Simulation summary

formula & case & method & remark & isotropic ⁹¹Zr hyperfine coupling a [MHz] \\
\hline
baddeleyite (zirconium oxide) & substitutional tin impurity at the zirconium site ($\mathrm{Sn_{Zr}}$), charge +1, spin 1/2, about C1 symmetry, nucleus: Zr with 7 O at 2.05 to 2.27 Å, 2.27 Å from the atom with the most spin & PBEsol on HSE06 geometries & the isotropic part is numerically unsure by about 3 MHz; the isotropic part lacks core polarization & 5.84 \\